orthorhombic Al2F8KTl (space group Cmmm), biaxially strained by +2% in the (001) plane
functional: revPBE
harmonic average of the effective mass of holes over crystal directions: 1.436 m0

orthorhombic GeN4SiSn2 (space group Pmc21)
functional: r²SCAN+rVV10
remark: doubtful
harmonic average of the effective mass of holes over crystal directions: 0.433 m0

Ga2Al3Sb5 (space group Cm), -1.5% biaxial strain in the (001) plane
functional: PBEsol+D3
harmonic average of the effective mass of holes over crystal directions: 0.105 m0

monoclinic B2GaN2P (space group Cm)
functional: rev-vdW-DF2
remark: doubtful
harmonic average of the effective mass of holes over crystal directions: 0.506 m0

orthorhombic O2Si (space group C2221), biaxially strained by -1.5% in the (100) plane
functional: GGA-PBEsol
remark: doubtful
harmonic average of the effective mass of holes over crystal directions: 2.496 m0

KSrCO3F (space group P-6m2), +1.5% uniaxial strain along [0001]
functional: GGA-PBEsol
remark: doubtful
harmonic average of the effective mass of holes over crystal directions: 1.781 m0

tetragonal CaCu2O4 (space group I41/a)
functional: BLYP+D3
remark: doubtful
harmonic average of the effective mass of holes over crystal directions: 4.978 m0

In6P5As (space group Cm), -1% uniaxial strain along [001]
functional: GGA-PBEsol
harmonic average of the effective mass of holes over crystal directions: 0.087 m0
strain energy: 0.798 meV per atom
uniaxial stress σ (positive in tension): -0.859 GPa

Hf3TiO8 (space group Pmm2)
functional: LDA
harmonic average of the effective mass of holes over crystal directions: 1.673 m0

monoclinic GeO8Si2Sn (space group C2), biaxially strained by -1.2% in the (100) plane
functional: LDA
harmonic average of the effective mass of holes over crystal directions: 2.457 m0
strain energy: 0.388 meV per atom
avg. in-plane stress (+ = tension): -0.405 GPa

CdZnTe2 (space group P-4m2), +1.6% uniaxial strain along [001]
functional: PBEsol+D3(BJ)
harmonic average of the effective mass of holes over crystal directions: 0.181 m0
strain energy: 0.831 meV per atom
uniaxial stress σ (positive in tension): 0.506 GPa

monoclinic Al2In2N5Y (space group Cm), -1% [010] uniaxial strain
functional: GGA-PBE
harmonic average of the effective mass of holes over crystal directions: 1.392 m0
strain energy: 0.861 meV per atom
uniaxial stress σ (positive in tension): -1.860 GPa

orthorhombic CaO5PbTeTi2 (space group Amm2)
functional: r²SCAN
remark: doubtful: the gap is so narrow that the bands may be inverted
harmonic average of the effective mass of holes over crystal directions: 0.297 m0

buetschliite (C2CaK2O6), biaxially strained by +3% in the (0001) plane
functional: mBJ
remark: doubtful
harmonic average of the effective mass of holes over crystal directions: 3.572 m0

tetragonal ordered Ga0.5Al0.5P (space group P-4m2)
functional: LDA
harmonic average of the effective mass of holes over crystal directions: 0.254 m0

orthorhombic Mg3S3SeZn (space group Pmm2), biaxially strained by -1% in the (001) plane
functional: GGA-PBEsol
remark: doubtful
harmonic average of the effective mass of holes over crystal directions: 0.894 m0

CuAu-ordered GaAs0.5P0.5, biaxially strained by -1.5% in the (001) plane
functional: PW91
harmonic average of the effective mass of holes over crystal directions: 0.126 m0
strain energy: 3.922 meV per atom
avg. in-plane stress (+ = tension): -1.916 GPa

tetragonal ordered W0.5Mo0.5O3 (space group P4cc), biaxially strained by -0.75% in the (001) plane
functional: GGA-PBEsol
remark: doubtful
harmonic average of the effective mass of holes over crystal directions: 1.821 m0

orthorhombic O6Pb2SnTi (space group Imm2)
functional: mBJ
harmonic average of the effective mass of holes over crystal directions: 0.750 m0

tetragonal Cl6Cs2PbSn (space group P4/mmm), sheared by +0.75% between the [110] and [001] axes
functional: vdW-DF-cx
harmonic average of the effective mass of holes over crystal directions: 0.154 m0

orthorhombic HfO6Pb2Sn (space group Pmm2)
functional: TPSS
harmonic average of the effective mass of holes over crystal directions: 0.904 m0

orthorhombic Al2GaN6Sc3 (space group Pmm2), in the Sc3Al2InN6 lattice
functional: GGA-PBEsol
harmonic average of the effective mass of holes over crystal directions: 0.436 m0

Pb6SeS5 (space group C2/m), -0.75% biaxial strain in the (010) plane
functional: GLLB-SC
remark: doubtful
harmonic average of the effective mass of holes over crystal directions: 0.176 m0

orthorhombic Ba2O9SrTi3 (space group Cmmm), -2.25% [001] uniaxial strain
functional: LAK
remark: doubtful
harmonic average of the effective mass of holes over crystal directions: 1.225 m0